DFT results

compound & system & method & remark & result \\
\hline
a free-standing (011) film of 8 cation layers cut from polar orthorhombic (Pca21) Hf0.5Zr0.5O2 & polar axis c, Hf and Zr in alternate planes, with 2 H2O taken up on each face per 37 Å² cell & PBEsol on r²SCAN+rVV10 geometries & not checked against measurements; it may have no barrier to the lower form; sensitive to the arrangement of H; only metastable & E$_{vac}$ at the face with positive polarisation charge referenced to E$_{vac}$ at the face with negative polarisation charge -1.96 eV \\
low-density amorphous InGaZnO$_4$ (5.53 g/cm³) & O atom (neighbours Zn at 2.06 Å (which has 4 O), In at 2.09 Å (5 O), In at 2.12 Å (3 O), In at 2.17 Å (5 O); 2.53 Å from the defect) at an O vacancy holding one H (charge -1; as H on metal; the missing O was bonded to 1 In, 1 Ga and 1 Zn; nearest metals Ga at 1.8 Å, Zn at 1.9 Å, In at 2.6 Å, Ga at 2.8 Å and Ga at 3.4 Å) & HSE06 on r²SCAN geometries & such values missed their lab check; a learned potential made the glass; metals trap two of the electrons, and in HSE06 such forms are almost never as stable as charge +1; the sign means little, as η is near 1 & C_Q(¹⁷O) 2.17 MHz; quadrupole asymmetry parameter η 0.94 \\
adsorbed CH$_3$C(CH$_2$)OH on Ru(10$\bar{1}$5) & - & detailed balance with unit sticking on optB88-vdW//rev-vdW-DF2 & the same calculation in rev-vdW-DF2 missed its lab check on binding energies & log10(k$_{des}$/s⁻¹) at 200 °C -2.4; log10(k$_{des}$/s⁻¹) at 300 °C 1.1; log10(k$_{des}$/s⁻¹) at 400 °C 3.5 \\
amorphous In-Ga-Zn oxide (In:Ga:Zn = 1:3:2) & O atom (neighbours Ga at 1.87 Å (which has 4 O), Ga at 1.89 Å (4 O), Zn at 2.10 Å (4 O); 2.52 Å from the defect) at an O vacancy holding one H (charge -1; as H on metal; the missing O was bonded to 2 Ga and 1 Zn; nearest metals Zn at 1.2 Å, Ga at 1.8 Å, Ga at 2.2 Å, Zn at 3.1 Å and Zn at 3.6 Å) & HSE06 ΔSCF on r²SCAN geometries & not checked against measurements; a learned potential made the glass; metals trap two of the electrons, and in HSE06 such forms are almost never as stable as charge +1; includes a lasting rearrangement of the glass; without the cell's charged background, about 0.2 eV higher per unit of positive charge & O 1s core-level shift (CLS) from the mean O binding energy in the pristine film 0.20 eV \\